Calculated properties

Task: estimate the r2SCAN+rVV10 result for SnYZr in I4/mmm.
Answer: formation energy -0.7 eV per atom

Q: What does DFT (r2SCAN) give for Ga₃GeNi₂ in R3m?
A: The net spin moment is 0.0 μ_B/atom.

Q: What does r2SCAN+rVV10 give for the (101) face of BrI₃ in P-1?
A: The specific surface energy is 0.1 J/m².

Task: estimate the r2SCAN+rVV10 result for Ag₄Sn in P2₁/m.
Answer: net spin moment 0.0 μ_B/atom

Task: estimate the DFT (r2SCAN) result for the (100) face of Al₃Pd₅ in I4/mmm.
Answer: vacuum work function 4.7 eV

Q: What does r2SCAN+U+rVV10 give for O₃SiTi in C2/m?
A: The bulk modulus B is 144 GPa.

Q: What does r2SCAN+rVV10 give for Al₂P₄Sr₃ in C2/c?
A: The hydrogenic acceptor level depth EA − EV is 43.7 meV, the aB* of a hydrogen-like acceptor is 11.1 angstrom, the hydrogenic donor binding energy is 61.1 meV, the aB* of a hydrogen-like donor is 8.2 angstrom and the static dielectric constant for point-charge screening is 14.5.

Q: What does DFT (r2SCAN) give for Ba₂O₅Sc₂ in Pbam?
A: The depth of the electron polaron state below the conduction band minimum is 1.75 eV, the energy gain on self-trapping of an excess electron is 0.22 eV and the Ba-centered electron polaron level depth is 0.00 eV.

Q: What does DFT (r2SCAN) give for MoN₆Ti₅ in P-3m1?
A: The atomic volume is 10 A^3/atom.

Task: estimate the r2SCAN+D4 result for NbTa₂Te₆ in C2/m.
Answer: formation energy -0.5 eV per atom

Task: estimate the the Bethe-Salpeter equation (on r2SCAN's bands) result for B₄Cs₂O₉Si in C2 (gap: G0W0).
Answer: lowest singlet exciton binding energy from the Bethe–Salpeter equation 1.154 eV, splitting between the lowest singlet and the lowest bright exciton 846 meV, energy of the first non-dark singlet exciton relative to the lowest singlet 0.000 meV, first bright exciton's total oscillator strength 0.14 per nm³ and lowest bright exciton oscillator strength for optimally polarised light 0.4 per nm³

Q: What does HSE06 with spin-orbit coupling give for Ag2HgSiTe3Se in Cm?
A: The bandgap calculated using HSE06 with SOC is 0.80 eV, the VB-edge spin splitting Δv from HSE06 is 3 meV, the linear-in-k spin-splitting parameter of the valence band edge from HSE06 is 0.36 eV Å, the HSE06 Rashba fraction of the VBM spin texture is 43 %, the HSE06 share of the spin texture along one axis near the VBM is 96 % and the overall single-axis fraction of the VBM spin texture (HSE06) is 92 %.

Task: estimate the DFT (r2SCAN) result for Ni₄P₄VZr₄ in I4/m.
Answer: net spin moment 0.0 μ_B/atom

Task: estimate the DFT (r2SCAN) result for Bi₂RhSr in Immm.
Answer: formation energy -0.6 eV per atom

Q: What does B3LYP give for PbZn15Be16Se32 in I-4?
A: The calculated electronic band gap is 2.7 eV.

Task: estimate the DFT (r2SCAN) result for the (10-10) face of InSe₂TlY₄ in P-6m2.
Answer: molecular NH₃ adsorption energy (DFT, r2SCAN) -1.02 eV